Computed values

We ran r2SCAN+rVV10 on a free-standing (100) slab of monoclinic (P21/c) HfO2 with 7 cation layers (bare) (remark: not checked against measurements) and found that its average nearest-neighbour bond length in cation plane 1 starting from the higher-vacuum-level face is 2.074 Å, its average nearest-neighbour bond length in cation plane 2 starting from the higher-vacuum-level face is 2.121 Å, its average nearest-neighbour bond length in cation plane 3 starting from the higher-vacuum-level face is 2.126 Å, its average nearest-neighbour bond length in cation plane 4 starting from the higher-vacuum-level face is 2.126 Å, its average nearest-neighbour bond length in cation plane 5 starting from the higher-vacuum-level face is 2.123 Å and its average nearest-neighbour bond length in cation plane 6 starting from the higher-vacuum-level face is 2.140 Å.
We ran r2SCAN on the (C_O–H_i) defect complex in monoclinic ZrO2 (P21/c) (in its lowest form at each charge) (remark: not checked against measurements) and found that its lowest diagonal component of the elastic dipole tensor in its principal axes, for charge state +3 and a Fermi level at the valence band edge (positive if it swells the crystal) is 3.3 eV, its intermediate principal value of the elastic dipole tensor (positive = expansive) for charge state +3, Fermi level at the VBM is 12.1 eV and its elastic dipole tensor, max. principal value (q = +3, EF at VBM, > 0 for expansion) is 17.3 eV.
When an O atom (bonded to 3 Al at 1.78 to 1.91 Å; 5.0 Å into the amorphous Al2O3 from the electrode's outer plane) in a stack of pair of Ru(0001) electrodes separated by amorphous Al2O3 is calculated with PBEsol ΔSCF on r2SCAN geometries (remark: atoms' shifts narrowly missed their lab check; one small model of the interface; the stack has a lower, rebuilt form; the oxide's binding energies are probably too high), the O 1s binding energy relative to the Fermi level, calibrated to one measured line is 531.08 eV.
We ran r2SCAN on r2SCAN+rVV10 geometries on intact adsorbed CoCp2 on bare RuAl(110) (coverage 1.00 per nm²) (remark: partly dissociated, with a bond stretched by over 18%; at best metastable, as a reacted form is lower) and found that its surface work function in the presence of the adsorbate is 3.59 eV.
We ran rev-vdW-DF2 on the splitting of CH3CCHCCH* into CH3CCH* and CHC* on the NiSi2(111) surface with silicon as the outermost layer (remark: this method missed its lab check) and found that its activation energy from the adsorbed reactant is 1.93 eV.
When a Ga atom (bonded to 5 O at 1.84 to 2.24 Å) in amorphous Ga2O3 (defect-free, quenched sample 2) is calculated with LAK on r2SCAN geometries (remark: such values missed their lab check; a learned potential made the glass), the ⁷¹Ga NMR quadrupolar coupling parameter C_Q is 24.9 MHz.
When a T-phase (P42/nmc) Hf0.5Zr0.5O2 (001) film with 6 layers of metal ions and vacuum on both sides (indexed on a 3.6 × 3.6 × 5.2 Å cell, Hf and Zr in alternate planes, with 3 H2O taken up on each face per 26 Å² cell) is calculated with r2SCAN on r2SCAN+rVV10 geometries (remark: not checked against measurements; the film left that phase as it relaxed, and what it became depends on the search), the surface excess energy per unit area relative to the parent crystal and gaseous H2O at 0 K, averaged over both sides is -0.650 J m-2 and the E − E_ref (ref.: bulk monoclinic P21/c with isolated H2O at 0 K) is -59.8 meV per cation.
We ran HSE06 on the (C_i–F_i) defect complex in 4H-SiC (4H polytype, charge -2, spin 1/2, about Cs symmetry, nucleus: C with 4 Si at 1.84 to 1.90 Å, 2.64 Å from the atom with the most spin, mean of 2 alike) and found that its isotropic HFCC for ¹³C is 62.5 MHz, its anisotropic ¹³C HFC A_aniso (A∥ = A_iso + 2A_aniso) is 4.85 MHz, its integrated spin magnetization in the atom's Voronoi volume is 0.055 electrons, its integrated s spin density inside the atomic PAW sphere is 0.009 electrons and its p-orbital spin population in the atom's PAW sphere is 0.026 electrons.
When O diffusion along the coincidence interface of Cu(111) with Ta-terminated WC-type TaN(0001) (matched at 4:3 surface cells, rotated by 30°, TaN strained by -0.6% and -0.6%) is calculated with PBEsol (remark: the same calculation in r2SCAN missed its lab check; an idealized interface), the substitutional oxygen energy relative to the most stable oxygen state there is 0.00 eV and the energy of the O interstitial relative to the lowest-energy O configuration there is 0.04 eV.
We ran LAK on r2SCAN geometries on heavily doped Ge (Fd-3m) with Sb substituting for 0.781% of the host atoms (3.4×10²⁰ cm⁻³) (periodic array of neutral dopants, at the undoped r2SCAN lattice, no spin-orbit coupling, conduction band edge taken at L) (remark: not checked against measurements; the sampled k-points may miss some valleys) and found that its EF relative to the CB edge is 0.270 eV.
When an O atom (bonded to 2 In and 2 Zn; 3.21 Å from the defect) at interstitial H (charge +1; as a hydroxyl; nearest metals Zn at 2.5 Å, In at 2.7 Å, Ga at 2.8 Å, Ga at 3.0 Å and In at 3.1 Å) in amorphous 3:1:2 indium-gallium-zinc oxide is calculated with LAK on r2SCAN geometries (remark: such values missed their lab check; a learned potential made the glass; the structure isn't a minimum in HSE06), the ¹⁷O quadrupole coupling C_Q (eQV_zz/h) is 3.43 MHz.
When CrB-type CaSi (Cmcm) (r2SCAN structure, axes c < a < b) is calculated with PBEsol + Boltzmann transport with a constant relaxation time (remark: the same calculation in r2SCAN missed its lab check on Hall coefficients for a constant mean free path; the mean Hall coefficient's sign depends on the scattering that is assumed; so anisotropic that a polycrystal's value can lie far from the mean), the low-field Hall coefficient R0 for H ∥ a at T = 295 K is -6.21 ×10⁻¹⁰ m³/C, the ordinary RH at 295 K (H ∥ b, low-field limit, negative if electron-like) is 10.4 ×10⁻¹⁰ m³/C, the ordinary weak-field Hall coefficient at 295 K with the field along the c axis (negative for electron-like carriers) is 5.50 ×10⁻¹⁰ m³/C and the orientationally averaged weak-field ordinary Hall coefficient at 295 K is 3.25 ×10⁻¹⁰ m³/C.
When Mn at the Σ5 (310)[001] symmetric tilt grain boundary in fcc Rh (substituting for Rh, 1.09 solute atoms per nm²) is calculated with LDA + Landauer transport (remark: the same calculation in r2SCAN missed its lab check on pure metals' clean boundaries; what a magnetic solute adds depends strongly on the functional; may not be converged), the specific resistance of the spin-up channel is 1.07 fΩ m² and the RA of the spin-down channel alone is 1.04 fΩ m².
When a 5-layer stack of BN in Ab Ca Ac Ca Ac stacking (sites lettered from the bottom, anions in capitals) is calculated with LDA (remark: not checked against measurements), the vacuum-aligned VBM (upper-side vacuum) is -6.122 eV and the CBM energy referenced to the top-surface vacuum level is -2.024 eV.
We ran harmonic transition-state theory on RPBE//rev-vdW-DF2 on the reaction CHCHCHCHCH* + O* → CHCHCHCHC* + OH* on Ir(111) and found that its log10 of the site-normalized forward rate constant in s⁻¹ at unit coverages, 200 °C is -0.4, its log10 of the site-normalized forward rate constant in s⁻¹ at unit coverages, 300 °C is 2.0, its log10 of the site-normalized forward rate constant in s⁻¹ at unit coverages, 400 °C is 3.7 and its log10 of the reverse reaction rate per site in s⁻¹ at unit coverages and 300 °C is 1.3.
When an O atom (bonded to 2 In, 1 Ga and 1 Zn at 1.96 to 2.37 Å) in amorphous InGaZnO4 (defect-free, quenched sample 5) is calculated with HSE06 on r2SCAN geometries (remark: such values missed their lab check; a learned potential made the glass), the ¹⁷O quadrupole coupling C_Q (eQV_zz/h) is 2.94 MHz.